Calculated properties

With r2SCAN+rVV10, for the best-conducting or the mean polarisation, we obtain for monoclinic Ca₂LaTe₈Y₅ (No. 12) (remark: above a zero of ε1 at 1.96 eV that is too damped to count) an energy of the lowest plasmon for the best-conducting or the mean polarisation of 15.46 eV.